{"compound": "diamond cubic Si", "space_group": "Fd-3m", "system": "Al on Si's site next to Zn on Si's site, charge 0, spin 1/2, about Cs symmetry, nucleus: Si with 1 Zn at 2.32 Å and 3 Si at 2.33 to 2.36 Å, 4.06 Å from the atom with the most spin", "method": "PBEsol on HSE06 geometries", "remark": "the cell is far too small for this state; rough, as it's sensitive to the k-mesh; the isotropic part lacks core polarization", "²⁹Si isotropic hyperfine coupling constant [MHz]": 5.40, "²⁹Si anisotropic hyperfine parameter b (with A∥ = a + 2b) [MHz]": -1.28}